crystal, symmetry, theory, result
CsSrCl3, Pnma, r2SCAN+rVV10, EST(h⁺) 1.17 eV; hole polaron level depth (ε_pol − E_VBM) 3.14 eV
Hf2ZrB6, P6/mmm, DFT-r2SCAN, magnetic moment 0.00 μB per atom
ZnIn2S4 (ZIS), "P21/m, #11", r2SCAN+rVV10, energy relative to competing phases 13 meV/atom
Ni12Sn3Te2, "C2/m, #12", "a learned potential, on slabs that it relaxed and DFT didn't", "Wulff-averaged surface energy from slabs optimized by a machine learning interatomic potential without DFT relaxation 1.02 J/m²; surface area share of the dominant form in the equilibrium morphology (slabs relaxed by ML potential, not DFT) 57 %; flatness of the Wulff construction from slabs optimized with a machine-learned interatomic potential and not with DFT 3.05; elongation of the equilibrium crystal shape from slabs relaxed with a machine-learned potential rather than DFT 1; sphericity of the equilibrium crystal shape from slabs relaxed with a machine-learning potential rather than DFT 0.76"
CuMoO4-III, P-1, DFT-r2SCAN, calculated VBM–CBM gap 1.24 eV
Zr3Ga9H, "P-3m1, #164", DFT-r2SCAN, calculated VBM–CBM gap 0.00 eV
CaTa3Mo2N4, "P21/m, #11", DFT-PBE, magnetic moment 0.00 μB per atom
RbLaSe2, "R-3m, #166", DFT-HSE06, calculated minimum direct energy gap 3.43 eV